Calculated properties

Task: estimate the HSE06-D3(BJ)//r2SCAN+rVV10 result for the reaction O-GaMe2* + N2O → O-GaMe(OMe)* + N2 (oxidant's insertion; following O-H* + GaMe3 → O-GaMe2* + CH4; the grafted Ga is bonded to one O and one OH of the surface) on OH-terminated α-cristobalite SiO2(101) with 4.9 OH nm⁻² as single silanols (calculated in a cell of 1.63 square nanometers) (remark: not checked against measurements).
Answer: adsorption energy before reaction (negative if bound) -0.26 eV, reaction energy (from the separated reactants to the separated products) -2.91 eV, reaction energy (from the separated reactants to the adsorbed products, before desorption) -3.05 eV and desorption energy of the gaseous product 0.13 eV